Within HSE06, Ca₂(CN₂)F₂ in P-1 is found to have a calculated energy gap of 5.2 eV.

Ga2S in P-3m1 was studied in r2SCAN+rVV10, where its volume equals 18 Å³/atom.

Sc₃Hf₂Se₆ in C2/m was studied in r2SCAN+rVV10, where its α_sol (flat surface) equals 49 %, its localised surface plasmon Q factor (−ε1/ε2) for 633 nm light equals 0.76, its reflectance (633 nm) equals 50 %, its luminous transmittance in daylight (200 nm film) equals 0.0 % and its variation of reflectance R with polarisation at 633 nm equals 15 points.

TaMnFeRu in F-43m was studied in r2SCAN, where its D_calc equals 11.58 g/cm³, its atomization energy per atom equals 5.69 eV/atom and its DOS at EF equals 0.90 per eV per atom.

V2O5 in Pmc21 was studied in r2SCAN, where its minimum principal strain per unit electric field along the polar axis equals -15.4 pC/N, its maximum thickness-shear mode (TSM) coupling k² equals 9.7 %, its largest transverse piezoelectric stress coefficient e31,f of a film clamped in plane equals 0.77 C/m2 and its maximum energy harvesting figure of merit e31,f²/ε equals 4.1 GPa.

Within r2SCAN, MgH2 in I41/amd is found to have a K0 of 46 GPa. As measured, MgH2 (PbO2 type) has a bulk modulus of 44 GPa.

ScNiSn in F-43m was studied in r2SCAN, where its ΔEf equals -0.6 eV/atom.

In₂Se₂S in R3m was studied in optB86b-vdW, where its volume equals 26 Å³/atom.

PbRu(CN)₄ in P2₁ was studied in HSE06, where its calculated minimum vertical gap between the valence and conduction bands equals 2.91 eV.

Within r2SCAN, Cs₂AlH₅ in I4mm is found to have a ΔEf of -0.3 eV/atom.

Within r2SCAN, ScAlCO in R-3m is found to have a r2SCAN electronic dielectric constant of 7.83.

Rb₂PtF₆ (rubidium hexafluoroplatinate(IV)) in P-3m1 was studied in r2SCAN, where its net magnetic moment μ equals 0.0 Bohr magnetons per atom.